Simulation summary

PBEsol predicts that monoclinic In3GaN4 (space group Cm) has a separation of the closest pair of atoms of 1.967 angstrom.
PBE+D3(BJ) predicts that monoclinic HfZrSe4 (space group C2/m) (remark: doubtful: the gap is so narrow that the bands may be crossed or inverted) has a calculated smallest valence-to-conduction band gap at the same k-point of 0.116 eV.
LDA gives a sheet of Zr2Se3Te (space group Cm) (2 layers) (remark: doubtful) an electronic DOS in a window of about ±0.2 eV centered on the Fermi energy of 0.157 states/eV per atom.
PBE+D3(BJ) predicts that a sheet of BiSbTe3 (space group C2/m) (1 layer) has a ΔH_f of -0.09 eV/atom.
PW91 predicts that a neutral vacancy on the O sublattice (V_{O}) (site 3 of 3) in orthorhombic WTi3O8 (space group Cmmm) (supercell of 24 atoms) (remark: doubtful) has an electronic DOS in a window of about ±0.4 eV centered on the Fermi energy of 0.430 states/eV per atom.
LDA gives the (110) face of zinc-blende SiGe (space group F-43m) (film thickness: 9.9 Å, termination: H) an IP of 4.49 eV.
PBE+D3(BJ) predicts that monoclinic InAlS3 (space group Cm) has a lattice parameter along the a axis of 6.302 angstrom, a cell length b of 3.676 angstrom, a c-axis lattice parameter of 8.937 angstrom, a density ρ of 3.818 g/cm³, an average nearest-neighbor distance ⟨d_NN⟩ of 2.392 angstrom and a cell angle beta (conventional cell) of 90.70 degrees.
PBEsol gives trigonal MoSi3C4 (space group P3m1) an electronic DOS in a window of about ±0.2 eV centered on the Fermi energy of 0.261 states/eV per atom, a shear modulus (VRH average) of 94.56 GPa, a VRH-averaged elastic modulus E of 248.3 GPa, an elastic tensor component C11 of 393.0 GPa, an elastic tensor component C12 of 140.8 GPa and an elastic tensor component C13 of 112.8 GPa.